First-principles data

hexagonal vanadium diboride, -0.8% (0001) biaxial strain | PET-OMat-S (machine-learned potential) | lowest optical-branch frequency at the BZ center (negative for an imaginary mode): 464.3 cm-1
MnCo6Ga6 (space group Immm) | PET-OMat-S (machine-learned potential) | lowest optical-branch frequency at the BZ center (negative for an imaginary mode): 42.52 cm-1
Fe2 Ga2 Ir2 Ti1 Zr1 (space group P-4m2) | PET-OMat-S (machine-learned potential) | lowest optical-branch frequency at the BZ center (negative for an imaginary mode): 102.8 cm-1
LiNaPb2Cl6 (space group R3) | SevenNet-l3i5 (machine-learned potential) | lowest optical-branch frequency at the BZ center (negative for an imaginary mode): 47.19 cm-1
Zr6FeBi2 (space group P-62m) | SevenNet-0 (machine-learned potential) | lowest optical-branch frequency at the BZ center (negative for an imaginary mode): 58.41 cm-1
Cd2 Mg2 Te5 Zn1 (space group Imm2) | DFT (PBEsol) | lowest optical-branch frequency at the BZ center (negative for an imaginary mode): 27.91 cm-1 | lowest photon energy hν with α ≥ 10 μm⁻¹: 2.422 eV | reflectance R at λ = 589 nm: 27.89 % | optical constant n at 589 nm: 3.209 | extinction coefficient at 589 nm: 0.289 | optical constant n at 193 nm: 1.249
Cr1 Mo3 V8 (space group C2/m) | MACE-MPA-0 (machine-learned potential) | lowest optical-branch frequency at the BZ center (negative for an imaginary mode): 156.4 cm-1
S1 Se1 Sn1 (space group P63mc), +3% (0001) biaxial strain | PET-OMat-S+D3(BJ) (machine-learned potential) | lowest optical-branch frequency at the BZ center (negative for an imaginary mode): 27.28 cm-1
MgPbZn2Se4 (space group I-42m) | MACE-MPA-0 (machine-learned potential) | lowest optical-branch frequency at the BZ center (negative for an imaginary mode): 36.09 cm-1
Al4 Co1 Mn1 Ni2 (space group P4/mmm) | DFT (PBEsol) | lowest optical-branch frequency at the BZ center (negative for an imaginary mode): 121.0 cm-1
Ca3Al3Sn2VO14 (space group P321) | MACE-MPA-0 (machine-learned potential) | lowest optical-branch frequency at the BZ center (negative for an imaginary mode): -76.49 cm-1
Bi1 In2 Ni6 Sb1 Sn4 (space group P1) | PET-OMat-S (machine-learned potential) | lowest optical-branch frequency at the BZ center (negative for an imaginary mode): 64.05 cm-1
Cr3 Fe2 Pt1 (space group P3m1) | DFT (PBEsol) | lowest optical-branch frequency at the BZ center (negative for an imaginary mode): -70.24 cm-1
Ni1 O4 Pb1 Rb2 (space group P2/m) | CHGNet 0.3.0 (machine-learned potential) | lowest optical-branch frequency at the BZ center (negative for an imaginary mode): 41.49 cm-1
TaVCo6 (space group Pmm2) | DFT (PBEsol) | lowest optical-branch frequency at the BZ center (negative for an imaginary mode): 127.6 cm-1
Sr2Ta2O7 (space group C2/m) | SevenNet-0 (machine-learned potential) | lowest optical-branch frequency at the BZ center (negative for an imaginary mode): 74.56 cm-1